Compound; Space group; Case; Theory; IP [eV]
Na4OI2; I4/mmm; (100) surface, 6.9 Å film; HSE; 5.29